According to DFT (PBEsol), Nb$_{2}$Mo$_{5}$ (C2/m) (+1.5% biaxial strain parallel to (001)) has a volume per atom of 16.2 Å^3/atom.

At the SevenNet-0 (machine-learned potential) level, Ni$_{7}$Co (R$\bar{3}$m) shows a volume per atom of 10.9 Å^3/atom.